Al2Ge4O11 [P-1, No. 2] | rVV10 | bulk modulus 51 GPa
RbKAuAs [Ama2, No. 40] | HSE06 | calculated min. direct gap 1.592 eV